Computed values

When ordered Hf₀.₂₅Zr₀.₇₅O₂ (R-3m) is calculated with MACE-MPA-0+D3(BJ) (machine-learned potential), the formation energy from the elements is -3.58 eV atom⁻¹.
We ran DFT (LDA) on In₂Li₂SSe₃ (C2) and found that its formation energy from the elements is -0.89 eV atom⁻¹.
We ran HSE06@PBE on AlGaIn₂S₆ (Cm) and found that its theoretical E_g^dir is 2.552 eV.
When MnCoP (Pnma) is calculated with DFT-PBEsol, the magnetization M is 0.96 μ_B/atom. In the lab, it shows a saturation moment per atom of 1 μB (approximate).